Simulation summary

formula, symmetry, theory, calculated bandgap energy [eV]
SnH6C2P2O6, "P31c, no. 159", HSE06, 6.56